Simulation summary

Formula & Space group & Case & Functional & Result \\
\hline
MgCd$_{2}$ZnSO$_{3}$ & Pm & +0.8% uniaxial strain along [010] & PBEsol & lowest optical phonon at the zone centre (negative if imaginary) 61.26 cm⁻¹ \\
In$_{3}$Al$_{2}$P$_{3}$As$_{2}$ & R3m & at 6 GPa & HSE06 & lowest optical phonon at the zone centre (negative if imaginary) 34.99 cm⁻¹ \\
RhCu$_{2}$Zn$_{3}$ & P4/mmm & - & PBEsol & lowest optical phonon at the zone centre (negative if imaginary) 106.7 cm⁻¹; resistivity from phonons at 300 K (in the basal plane) 7.245 μΩ cm; resistivity from phonons at 300 K (along c) 7.365 μΩ cm; electron-phonon coupling constant λ 0.258; electrons' mean free path at 300 K 14.15 nm \\
LuNi$_{2}$Si$_{2}$ & I4/mmm & -2% uniaxial strain along [100] & r2SCAN & lowest optical phonon at the zone centre (negative if imaginary) 140.8 cm⁻¹ \\